gaseous Cd(OMe)2
functional: PBE0-D3(BJ)
Cd-O bond length (central atom to ligand): 1.958 Å
IAO partial charge of the central Cd atom: 1.36 e
QTAIM charge on the central Cd: 1.18 e